DFT results

gas-phase reaction PtF5 → PtF4 + F by CCSD(T)//PBE0-D3(BJ) (remark: not checked against measurements; spin-orbit coupling is treated only roughly; the program warned about an electronic state) → bond dissociation enthalpy, ΔH_298 152.2 kJ/mol
gas-phase reaction La(OiPr)3 → La(OiPr)2 + OiPr by CCSD(T)//PBE0-D3(BJ) (remark: not checked against measurements) → bond dissociation enthalpy, ΔH_298 454.9 kJ/mol
gas-phase reaction SnMe3Br → SnMe2Br + Me by r²SCAN-D4//PBE0-D3(BJ) → bond dissociation enthalpy, ΔH_298 259.3 kJ/mol
gas-phase reaction AlMe2(iBu) → AlMe2 + iBu by PBE0-D3(BJ) (remark: not checked against measurements) → bond dissociation enthalpy, ΔH_298 312.0 kJ/mol, ΔS(298 K, 1 bar) for the reaction 177 J/(mol K)
gas-phase reaction FeCl3 → FeCl2 + Cl by ωB97M-V//PBE0-D3(BJ) (remark: unsure, as CCSD(T) disagrees) → bond dissociation enthalpy, ΔH_298 210.0 kJ/mol, reaction Gibbs free energy at 298 K and 1 bar 176 kJ/mol, reaction Gibbs free energy at 500 K and 1 bar 153 kJ/mol, reaction Gibbs free energy at 700 K and 1 bar 129 kJ/mol
gas-phase reaction TaCl4(OMe) → TaCl3(OMe) + Cl by r²SCAN-D4//PBE0-D3(BJ) → bond dissociation enthalpy, ΔH_298 390.1 kJ/mol
gas-phase reaction ZrCl2(OiPr)2 → ZrCl(OiPr)2 + Cl by PBE0-D3(BJ) (remark: not checked against measurements) → bond dissociation enthalpy, ΔH_298 494.5 kJ/mol, ΔS(298 K, 1 bar) for the reaction 138 J/(mol K)
gas-phase reaction AsMe2(SiMe3) → AsMe2 + SiMe3 by CCSD(T)//PBE0-D3(BJ) → bond dissociation enthalpy, ΔH_298 278.6 kJ/mol
gas-phase reaction RhCp(C2H4)(CO) → RhCp(C2H4) + CO by CCSD(T)//PBE0-D3(BJ) (remark: not checked against measurements) → bond dissociation enthalpy, ΔH_298 205.0 kJ/mol
gas-phase reaction SiF3(OtBu) → SiF2(OtBu) + F by CCSD(T)//PBE0-D3(BJ) → bond dissociation enthalpy, ΔH_298 689.5 kJ/mol
gas-phase reaction ZrCl(OH)3 → ZrCl(OH)2 + OH by r²SCAN-D4//PBE0-D3(BJ) (remark: not checked against measurements) → bond dissociation enthalpy, ΔH_298 511.0 kJ/mol
gas-phase reaction Cu(nacnac)(PH3) → Cu(nacnac) + PH3, nacnac: N,N'-dimethyl-2,4-pentanediiminato by ωB97M(2)//PBE0-D3(BJ) (remark: this method missed its lab check) → bond dissociation enthalpy, ΔH_298 119.1 kJ/mol
gas-phase reaction Pd(dmamp)2 → Pd(dmamp) + dmamp, dmamp: 1-dimethylamino-2-methyl-2-propoxo by ωB97M(2)//PBE0-D3(BJ) (remark: not checked against measurements; far from the other functionals) → bond dissociation enthalpy, ΔH_298 440.6 kJ/mol
the gas-phase reaction SnMe3(NHMe) → SnMe3 + NHMe by r²SCAN-D4//PBE0-D3(BJ) (remark: not checked against measurements) → bond dissociation enthalpy, ΔH_298 262.6 kJ/mol
gas-phase reaction CoI(CO)4 → CoI(CO)3 + CO by PBE0-D3(BJ) (remark: this method missed its lab check; a ground state's spin is unsure) → bond dissociation enthalpy, ΔH_298 45.1 kJ/mol, ΔS(298 K, 1 bar) for the reaction 181 J/(mol K)
gas-phase reaction Rh(allyl)3 → Rh(allyl)2 + allyl by ωB97M-V//PBE0-D3(BJ) (remark: not checked against measurements; unsure, as CCSD(T) disagrees) → bond dissociation enthalpy, ΔH_298 203.5 kJ/mol, reaction Gibbs free energy at 298 K and 1 bar 146 kJ/mol, reaction Gibbs free energy at 500 K and 1 bar 107 kJ/mol, reaction Gibbs free energy at 700 K and 1 bar 69 kJ/mol
gas-phase reaction Ti(C5Me5)(OH)3 → Ti(C5Me5)(OH)2 + OH by ωB97M-V//PBE0-D3(BJ) (remark: not checked against measurements) → bond dissociation enthalpy, ΔH_298 396.3 kJ/mol, reaction Gibbs free energy at 298 K and 1 bar 344 kJ/mol, reaction Gibbs free energy at 500 K and 1 bar 310 kJ/mol, reaction Gibbs free energy at 700 K and 1 bar 276 kJ/mol
gas-phase reaction Si(CH2tBu)(OMe)3 → Si(OMe)3 + CH2tBu by ωB97M(2)//PBE0-D3(BJ) → bond dissociation enthalpy, ΔH_298 399.0 kJ/mol
gas-phase reaction BF3(PH3) → BF3 + PH3 by ωB97M-V//PBE0-D3(BJ) (remark: this method missed its lab check; a ligand is only loosely held) → bond dissociation enthalpy, ΔH_298 9.9 kJ/mol, reaction Gibbs free energy at 298 K and 1 bar -22 kJ/mol, reaction Gibbs free energy at 500 K and 1 bar -47 kJ/mol, reaction Gibbs free energy at 700 K and 1 bar -71 kJ/mol
the gas-phase reaction Ru(iPr-amd)2 → Ru(iPr-amd) + iPr-amd, iPr-amd: N,N'-diisopropylacetamidinato by PBE0-D3(BJ) (remark: not checked against measurements; a ground state's spin is unsure) → bond dissociation enthalpy, ΔH_298 423.4 kJ/mol, ΔS(298 K, 1 bar) for the reaction 246 J/(mol K)
gas-phase reaction BBr3(py) → BBr3 + pyridine, py: pyridine by ωB97M-V//PBE0-D3(BJ) (remark: this method missed its lab check) → bond dissociation enthalpy, ΔH_298 122.2 kJ/mol, reaction Gibbs free energy at 298 K and 1 bar 72 kJ/mol, reaction Gibbs free energy at 500 K and 1 bar 35 kJ/mol, reaction Gibbs free energy at 700 K and 1 bar 0.0 kJ/mol
gas-phase reaction HfEtCl3 → HfEtCl2 + Cl by r²SCAN-D4//PBE0-D3(BJ) (remark: not checked against measurements) → bond dissociation enthalpy, ΔH_298 526.2 kJ/mol
gas-phase reaction CoCl2(OMe2) → CoCl2 + Me2O by ωB97M-V//PBE0-D3(BJ) (remark: this method missed its lab check) → bond dissociation enthalpy, ΔH_298 78.3 kJ/mol, reaction Gibbs free energy at 298 K and 1 bar 41 kJ/mol, reaction Gibbs free energy at 500 K and 1 bar 14 kJ/mol, reaction Gibbs free energy at 700 K and 1 bar -13 kJ/mol
the gas-phase reaction Zr(OH)4 → Zr(OH)3 + OH by ωB97M-V//PBE0-D3(BJ) (remark: not checked against measurements) → bond dissociation enthalpy, ΔH_298 519.2 kJ/mol, reaction Gibbs free energy at 298 K and 1 bar 482 kJ/mol, reaction Gibbs free energy at 500 K and 1 bar 457 kJ/mol, reaction Gibbs free energy at 700 K and 1 bar 433 kJ/mol